Simulation summary

crystal & symmetry & method & result \\
\hline
FeCo2Ga4 & I4/mmm, no. 139 & r²SCAN & lowest plasmon 16.35 eV; plasmonic quality −ε1/ε2 at 633 nm 0.11 \\
Fe4CoGe2 & R-3m, no. 166 & r²SCAN & lowest plasmon 19.25 eV \\